Calculated properties

## film of SiC (110) (F-43m) on Mg₃NF₃ (100)
r2SCAN+rVV10 with HSE06 band edges results
valence band discontinuity ΔE_v (positive if higher in the film): 1.89 eV
conduction band discontinuity ΔE_c (positive if higher in the film): -1.37 eV

## film of ZnTe (110) on BaSe (100)
r2SCAN+rVV10 with HSE06 band edges results
valence band discontinuity ΔE_v (positive if higher in the film): 0.847 eV
conduction band discontinuity ΔE_c (positive if higher in the film): 0.213 eV

## P21/c La2Si2O7(001) on R-3 CrCl3(0001)
r2SCAN+rVV10 with HSE06 band edges results
valence band discontinuity ΔE_v (positive if higher in the film): 1.58 eV
conduction band discontinuity ΔE_c (positive if higher in the film): 4.62 eV

## film of hexagonal MoS₂ (0001) on Rb₂O (111)
r2SCAN+rVV10 with HSE06 band edges results
valence band discontinuity ΔE_v (positive if higher in the film): -0.413 eV
conduction band discontinuity ΔE_c (positive if higher in the film): -1.71 eV

## film of BeTe (100) on Sr₂TiO₄ (001), coincidence cell 2
r2SCAN+rVV10 with HSE06 band edges results
valence band discontinuity ΔE_v (positive if higher in the film): 3.12 eV
conduction band discontinuity ΔE_c (positive if higher in the film): 1.97 eV

## Pna21 MgSiN2(100) on Fd-3m Ge(100)
r2SCAN+rVV10 with HSE06 band edges results
valence band discontinuity ΔE_v (positive if higher in the film): -2.10 eV
conduction band discontinuity ΔE_c (positive if higher in the film): 2.82 eV

## film of Ar (111) on SrMg₂N₂ (0001)
r2SCAN+rVV10 with HSE06 band edges results
valence band discontinuity ΔE_v (positive if higher in the film): -7.71 eV
conduction band discontinuity ΔE_c (positive if higher in the film): -0.243 eV

## film of SrS (100) on SnO₂ (110), coincidence cell 2
r2SCAN+rVV10 with HSE06 band edges results
valence band discontinuity ΔE_v (positive if higher in the film): 1.96 eV
conduction band discontinuity ΔE_c (positive if higher in the film): 2.52 eV